Calculations on wz-GaN with a cation-site B concentration of 16.7% (cell and ions relaxed to zero stress, one Ga40B8N48 SQS cell, single ferroelectric domain) with r²SCAN (remark: the same calculation in r2SCAN+rVV10 missed its lab check) yield a d31 of -0.8 pm/V and a d15 of -1.6 pm/V.